With HSE06, we obtain for the point defect Mg_B in c-boron nitride (q = +1, spin state 2S = 2) (remark: rough, as its spin state depends on the k-points) a minimum magnesium–nitrogen separation r_min of 1.81 Å, a k_stretch(Mg–N) for the nearest N of 21.5 eV/Å², an interatomic distance r between Mg and its 2nd–4th closest N atoms of 1.85 Å and a k_stretch(Mg–N) for the 2nd–4th closest N atoms to Mg of 16.1 eV/Å².